Computed values

Within PBEsol, the (11-20) surface of S (Pm-3m) (8.9 Å film) is found to have a mean density of states in a window of roughly ±0.2 eV centred on EF of 0.495 states/eV per atom. The (101) facet of IrCoSi₄ (P4/mmm, no. 123) (slab thickness = 9.6 Å) was studied in vdW-DF, where its mean density of states in a window of roughly ±0.2 eV centred on EF equals 0.517 states/eV per atom. Within PBE, the (112̄0) facet of CGeSi₆ (P3m1, no. 156) (slab thickness = 5.5 Å) is found to have a mean density of states in a window of roughly ±0.2 eV centred on EF of 0.280 states/eV per atom. Within PBEsol, the (100) facet of Au₃K₂ (Immm, no. 71) (slab thickness = 7.3 Å) is found to have a mean density of states in a window of roughly ±0.2 eV centred on EF of 0.352 states/eV per atom. Within PBE, the (100) surface of ZrTiSi2 (Pmn21) (3.7 Å film) is found to have a mean density of states in a window of roughly ±0.2 eV centred on EF of 0.730 states/eV per atom. The (110) facet of FeCo (Cmme, no. 67) (slab thickness = 9.1 Å) was studied in WC, where its mean density of states in a window of roughly ±0.2 eV centred on EF equals 0.967 states/eV per atom, its spin polarisation in the vicinity of the Fermi level equals -60.49 % and its largest on-site spin moment equals 2.910 μB. Within PBE, TiNiGe2 (Pmn21) is found to have a mean density of states in a window of roughly ±0.2 eV centred on EF of 0.412 states/eV per atom. rock-salt HfN (Fm-3m) was studied in WC, where its mean density of states in a window of roughly ±0.2 eV centred on EF equals 0.301 states/eV per atom and its Fermi velocity averaged over the Fermi surface equals 11.01 10⁵ m/s. The (100) facet of Ru₂LuSi₂ (I4/mmm, no. 139) (slab thickness = 8.3 Å) was studied in PBE, where its mean density of states in a window of roughly ±0.2 eV centred on EF equals 0.688 states/eV per atom. Within PBEsol, the (001) facet of Mo₂W (Fmmm, no. 69) (slab thickness = 6.7 Å) is found to have a mean density of states in a window of roughly ±0.2 eV centred on EF of 0.962 states/eV per atom. Within PBEsol, the (110) facet of SnAuLi₂ (F4̄3m, no. 216) (slab thickness = 4.6 Å) is found to have a mean density of states in a window of roughly ±0.2 eV centred on EF of 0.393 states/eV per atom. Within PBEsol, the (001) facet of CoMn₂O₃ (Immm, no. 71) (slab thickness = 13.4 Å) is found to have a mean density of states in a window of roughly ±0.2 eV centred on EF of 0.665 states/eV per atom, a spin polarisation in the vicinity of the Fermi level of -13.16 % and a largest on-site spin moment of 3.795 μB. The (101̄0) facet of GaZnAu (P6̄2m, no. 189) (slab thickness = 6.3 Å) was studied in PBEsol, where its mean density of states in a window of roughly ±0.2 eV centred on EF equals 0.397 states/eV per atom. The (010) facet of PtRu₅ (Pmmn, no. 59) (slab thickness = 19.3 Å) was studied in PBEsol, where its mean density of states in a window of roughly ±0.2 eV centred on EF equals 1.051 states/eV per atom. Within r2SCAN+rVV10, a sheet of FeS (P4/nmm, no. 129) (5-layer) (remark: doubtful) is found to have a mean density of states in a window of roughly ±0.2 eV centred on EF of 0.446 states/eV per atom. Within rev-vdW-DF2, a (100) film of TaW (about 11 Å thick, with Al for the outermost W) is found to have a mean density of states in a window of roughly ±0.2 eV centred on EF of 0.672 states/eV per atom. A (001) film of Ni2Cu3 (about 12 Å thick ({110} on the underlying cubic axes), with Ag for the outermost Cu) was studied in vdW-DF-C09 (remark: doubtful), where its mean density of states in a window of roughly ±0.2 eV centred on EF equals 0.845 states/eV per atom. Within PBEsol, the (100) facet of delta′-Ti₂N (slab thickness = 8.2 Å) is found to have a mean density of states in a window of roughly ±0.2 eV centred on EF of 0.637 states/eV per atom. The (110) facet of AlAgRhRu (F4̄3m, no. 216) (slab thickness = 8.7 Å) was studied in r2SCAN, where its mean density of states in a window of roughly ±0.2 eV centred on EF equals 1.338 states/eV per atom. The (001) facet of SnRh (P2₁3, no. 198) (slab thickness = 10.3 Å) was studied in PBEsol, where its mean density of states in a window of roughly ±0.2 eV centred on EF equals 0.523 states/eV per atom. GaTi₂As₃ (P6̄m2, no. 187) was studied in PBE, where its mean density of states in a window of roughly ±0.2 eV centred on EF equals 0.379 states/eV per atom, its elastic stiffness constant C11 equals 91.27 GPa, its elastic stiffness constant C12 equals 28.23 GPa, its elastic stiffness constant C13 equals 31.56 GPa, its elastic stiffness constant C33 equals 80.73 GPa and its elastic stiffness constant C44 equals -6.75 GPa. Within PBE, the (112̄0) facet of MoTiC (P3m1, no. 156) (slab thickness = 6.0 Å) is found to have a mean density of states in a window of roughly ±0.2 eV centred on EF of 0.900 states/eV per atom. The (101̄0) facet of MgZn2-type Mg₂Ba (slab thickness = 17.0 Å) was studied in PBEsol, where its mean density of states in a window of roughly ±0.2 eV centred on EF equals 0.910 states/eV per atom. Within r2SCAN+rVV10, the (010) surface of C54 TiGe2 (Fddd) (10.7 Å film) is found to have a mean density of states in a window of roughly ±0.2 eV centred on EF of 0.464 states/eV per atom. The (100) facet of Ag₃Pd (I4/mmm, no. 139) (slab thickness = 4.1 Å) was studied in LDA (remark: doubtful), where its mean density of states in a window of roughly ±0.2 eV centred on EF equals 0.442 states/eV per atom. Within r2SCAN, the (010) facet of SnCu₂Ag (P2₁/m, no. 11) (slab thickness = 4.3 Å) is found to have a mean density of states in a window of roughly ±0.2 eV centred on EF of 0.501 states/eV per atom. TiHf₄C₅ (C2/m, no. 12) was studied in PBE, where its mean density of states in a window of roughly ±0.2 eV centred on EF equals 0.136 states/eV per atom. Within PBE, the (112̄0) facet of Nb₂TaZrN₄ (P3m1, no. 156) (slab thickness = 7.5 Å) is found to have a mean density of states in a window of roughly ±0.2 eV centred on EF of 0.621 states/eV per atom. SnC (P3m1) was studied in PBEsol, where its mean density of states in a window of roughly ±0.2 eV centred on EF equals 0.113 states/eV per atom. Within LDA, a (100) film of CaSi (film thickness ~11 Å) is found to have a mean density of states in a window of roughly ±0.2 eV centred on EF of 0.550 states/eV per atom. Hf2Pd (I4/mmm) was studied in r2SCAN (remark: doubtful: the run may have ended in a false, metastable or unconverged electronic or spin state), where its mean density of states in a window of roughly ±0.2 eV centred on EF equals 1.516 states/eV per atom and its Fermi velocity averaged over the Fermi surface equals 2.630 10⁵ m/s. Within PBEsol, the (10-10) surface of TiCrAlC (P-3m1) (10.3 Å film) (remark: doubtful) is found to have a mean density of states in a window of roughly ±0.2 eV centred on EF of 0.899 states/eV per atom.